Calculated properties

crystal & functional & remark & per-path rate constant for hopping in the direction with the second-lowest barrier at 25 °C [s⁻¹] & per-path rate constant for hopping in the direction with the second-lowest barrier at 100 °C [s⁻¹] & per-path rate constant for hopping in the direction with the second-lowest barrier at 250 °C [s⁻¹] & per-path rate constant for hopping in the direction with the second-lowest barrier at 400 °C [s⁻¹] \\
\hline
single Co adatom on Cu(100) with 0.25 ML W substituted into the top layer & transition-state theory on r2SCAN+rVV10 with PBEsol's prefactor & not checked against measurements; the adatom is metastable, as it's lower once it enters or rearranges the surface; the adatom is partly embedded, or the surface buckles under it; probably depends on the cell's size; the added element's arrangement is assumed; the prefactor is assumed, and may be tenfold off & 4.2 & 1100 & 600000 & 2e+07 \\
Ge adatom on bare RuAl(110) & transition-state theory on rev-vdW-DF2 & the same calculation in r2SCAN+rVV10 missed its lab check on barriers & 0.00056 & 0.97 & 4800 & 540000 \\
O adatom on bare InP(110) & transition-state theory on HSE06//r2SCAN+rVV10 with r2SCAN+rVV10's prefactor & the same calculation in r2SCAN+rVV10 missed its lab check on barriers & 1.2e-29 & 2.8e-21 & 1e-11 & 2e-06 \\
a single Sb adatom on Rh(110) & transition-state theory on PBEsol & the same calculation in r2SCAN+rVV10 missed its lab check on barriers & 2.5e-14 & 4e-09 & 0.0033 & 6.4 \\
Cr adatom on W(100) & transition-state theory on r2SCAN+rVV10 & this method missed its lab check on barriers; functionals disagree on its spin; the slab's magnetism may be an artefact & 0.0072 & 7.2 & 19000 & 1.5e+06 \\
one Cu atom adsorbed on two Mo monolayers grown pseudomorphically on Ru(0001) & transition-state theory on PBEsol & not checked against measurements; the search for paths was incomplete; a lower route may have been missed; the adatom is partly embedded, or the surface buckles under it; probably depends on the cell's size; the added element's arrangement is assumed; the prefactor is assumed, and may be tenfold off & 29000 & 1.7e+06 & 1.9e+08 & 2.9e+09 \\
Fe adatom on bare NiAl(110) & transition-state theory on RPBE with r2SCAN+rVV10's prefactor & the same calculation in r2SCAN+rVV10 missed its lab check on barriers & 130000 & 3.9e+06 & 1.9e+08 & 1.6e+09 \\
Ag adatom on Mo(211) & transition-state theory on RPBE with r2SCAN+rVV10's prefactor & the same calculation in r2SCAN+rVV10 missed its lab check on barriers & 79 & 9200 & 2.1e+06 & 4.3e+07 \\
a single Ge adatom on Si(100)-(2×1), with one H on each dimer atom & transition-state theory on PBEsol & the same calculation in r2SCAN+rVV10 missed its lab check on barriers; the prefactor is assumed, and may be tenfold off & 0.00014 & 0.39 & 3500 & 590000 \\
isolated aluminum atom adsorbed on pristine monoclinic ZrO$_2$(-111) & transition-state theory on HSE06//r2SCAN+rVV10 with r2SCAN+rVV10's prefactor & the same calculation in r2SCAN+rVV10 missed its lab check on barriers & 3.8e-06 & 0.020 & 350 & 79000 \\
a single Au adatom on bare InAs(110) & transition-state theory on rev-vdW-DF2 with r2SCAN+rVV10's prefactor & the same calculation in r2SCAN+rVV10 missed its lab check on barriers; the adatom is metastable, as it's lower once it enters or rearranges the surface; the saddle lies beneath the surface; the prefactor is assumed, and may be tenfold off & 0.27 & 93 & 73000 & 2.9e+06 \\
isolated Zn adatom on H-terminated Ge(100)-(2×1) (one H per dimer atom) & transition-state theory on HSE06//r2SCAN+rVV10 with r2SCAN+rVV10's prefactor & the same calculation in r2SCAN+rVV10 missed its lab check on barriers; only a scale, as the barrier is under 3 kT & 6e+11 & 9e+11 & 1.4e+12 & 1.9e+12 \\
single In adatom on a bare TiO$_2$ anatase (101) slab & transition-state theory on rev-vdW-DF2 with r2SCAN+rVV10's prefactor & the same calculation in r2SCAN+rVV10 missed its lab check on barriers & 0.18 & 81 & 86000 & 4.1e+06 \\